Calculated properties

HSE06 predicts that Li4SBr2 (space group P4122, No. 91) has a calculated least direct gap of 4.19 eV and a calculated band gap with spin-orbit coupling of 4.18 eV.
HSE06 gives Rb2PbBr6 (space group Fm-3m, No. 225) a calculated least direct gap of 0.99 eV, a calculated band gap with spin-orbit coupling of 0.92 eV and a calculated least direct gap with spin-orbit coupling of 0.92 eV.